DFT results

Calculations on the (010) surface of CaZnAs [C2/m] (10.5 Å film) with HSE06 yield an ionization potential of 3.62 eV.

With PBEsol, we obtain for the (010) surface plane of orthorhombic Sr<sub>3</sub>InAlSi<sub>2</sub> (strontium indium aluminum silicide) [Imm2] (slab thickness = 4.8 Å) a density of electronic states g(E) within roughly 0.2 eV on either side of the Fermi level of 0.974 states/eV per atom.